First-principles data

AM05 predicts that TaNbCo4 (F-43m) (no spin) (remark: doubtful: it includes the strain energy of another functional's geometry) has a relative energy (reference: run with ferromagnetic initial moments) of 1.59 meV per Co atom.
DFT-PBE predicts that lanthanum cobaltate (Imma, No. 74) (nonmagnetic calculation) has a relative energy (reference: run with ferromagnetic initial moments) of 2.61 meV per Co atom.
PBEsol+U gives CdCoF4 (Cmmm) (no spin) (remark: doubtful: it includes the strain energy of another functional's geometry) a relative energy (reference: run with ferromagnetic initial moments) of 2422 meV per Co atom.
DFT (LDA) predicts that Hf2Co12P7 (P-6) (no spin) (remark: doubtful: it includes the strain energy of another functional's geometry) has a relative energy (reference: run with ferromagnetic initial moments) of 5.46 meV per Co atom.
DFT-PBE gives CoPd (Pmm2, No. 25) (nonmagnetic calculation) (remark: doubtful: it includes the strain energy of another functional's geometry) a relative energy (reference: run with ferromagnetic initial moments) of 459.5 meV per Co atom.
DFT-PBEsol gives Co3Pd (C2/m, No. 12) (nonmagnetic calculation) (remark: doubtful) a relative energy (reference: run with ferromagnetic initial moments) of 244.5 meV per Co atom.
DFT-PBE gives SrZrCo4As4 (C2/m, No. 12) (opposite spins on successive (110) layers) (remark: doubtful: it includes the strain energy of another functional's geometry) a relative energy (reference: run with ferromagnetic initial moments) of 67.35 meV per Co atom.
DFT (LDA) predicts that GeCo (Pm-3m, No. 221) (opposite spins on successive (111) layers) (remark: doubtful: it includes the strain energy of another functional's geometry) has a relative energy (reference: run with ferromagnetic initial moments) of 26.41 meV per Co atom.
DFT-PBEsol gives WCoGe (P-62m, No. 189) (opposite spins on successive (0001) layers) (remark: doubtful: it includes the strain energy of another functional's geometry) a relative energy (reference: run with ferromagnetic initial moments) of 22.67 meV per Co atom.
DFT (LDA) predicts that CoSnS3 (R3c, No. 161) (opposite spins on successive (0001) layers) (remark: doubtful: it includes the strain energy of another functional's geometry) has a relative energy (reference: run with ferromagnetic initial moments) of -47.12 meV per Co atom.
rVV10 gives ordered Co2Ge0.5Si0.5 (Pmc2_1, No. 26) (nonmagnetic calculation) (remark: doubtful: it includes the strain energy of another functional's geometry) a relative energy (reference: run with ferromagnetic initial moments) of 7.40 meV per Co atom.
DFT-PBE gives L11 CoPt (R-3m, No. 166) (opposite spins on successive (0001) layers) (remark: doubtful: it includes the strain energy of another functional's geometry) a relative energy (reference: run with ferromagnetic initial moments) of 90.26 meV per Co atom.
DFT (LDA) gives NbCoAl2 (P4/mmm, No. 123) (nonmagnetic calculation) (remark: doubtful: it includes the strain energy of another functional's geometry) a relative energy (reference: run with ferromagnetic initial moments) of -1.55 meV per Co atom.
DFT-PBE gives ordered Co2Si0.75Ge0.25 (Pm, No. 6) (nonmagnetic calculation) (remark: doubtful: it includes the strain energy of another functional's geometry) a relative energy (reference: run with ferromagnetic initial moments) of 7.12 meV per Co atom.
PBE+U gives Sr3MgCoO6 (R-3c, No. 167) (nonmagnetic calculation) (remark: doubtful: it includes the strain energy of another functional's geometry) a relative energy (reference: run with ferromagnetic initial moments) of -895.4 meV per Co atom.
WC gives CoAg2Al2 (R-3m, No. 166) (opposite spins on successive (0001) layers) (remark: doubtful: it includes the strain energy of another functional's geometry) a relative energy (reference: run with ferromagnetic initial moments) of 5.27 meV per Co atom.